{"compound": "Na2YKI5Br", "space_group": "P1, no. 1", "system": "lattice fixed to that of Na2YAgI5Br", "method": "DFT-r2SCAN", "lowest optical phonon frequency at Γ (imaginary shown as negative) [1/cm]": 33.75}